{"formula": "HfSnS4", "sg": "Imma", "case": "(110) surface, 10.2 Å film", "xc": "HSE06@PBE", "ionization energy [eV]": 6.8}
{"formula": "HfZrO4", "case": "sheet", "xc": "DFT (r2SCAN)", "ionization energy [eV]": 8.2}
{"formula": "TaNbMo2O11", "sg": "R3m", "case": "free-standing 2D crystal, 1-layer-thick film", "xc": "PBE+D3(BJ)", "remark": "doubtful", "ionization energy [eV]": 8.7}
{"formula": "ordered Bi2S1.5Se1.5", "sg": "C2/m", "case": "free-standing 2D crystal, thickness of 2 layers", "xc": "r2SCAN+D3(BJ)", "ionization energy [eV]": 6.0}
{"formula": "HgCd2S2Se", "sg": "P3m1", "case": "(11-20) surface, 4.2 Å film", "xc": "PBE+D3", "ionization energy [eV]": 5.7}
{"formula": "Al5GaN6(10-10)", "sg": "P31m", "case": "14.1 Å thick film", "xc": "DFT (LDA)", "ionization energy [eV]": 6.1}
{"formula": "Sn2GeSeTe2(11-20)", "sg": "P3m1", "case": "6.4 Å thick film", "xc": "HSE06@PBE", "ionization energy [eV]": 4.6}
{"formula": "GeP", "case": "free-standing 2D crystal", "xc": "DFT-PBEsol", "ionization energy [eV]": 5.6}